crystal  system  functional  remark  Si-Cl bond length in the transition state (breaking bond) [Å]  magnitude of the imaginary vibrational wavenumber at the saddle point, slab kept rigid [cm^-1]  net adsorbate charge at the transition state from Bader analysis [e]  zero-point energy contribution to the forward activation barrier [eV]
dissociation of adsorbed SiH₃Cl into adsorbed SiH₃ and Cl on the Si-terminated C54-TiSi₂(111) surface precovered with 3.7 N(CH₃)₂/nm²  slab area 1.36 × 10⁻¹⁴ cm² per cell  rev-vdW-DF2  the layer rearranges into a higher form than its reference, and a lower one may exist  2.69  96  -0.76  -0.04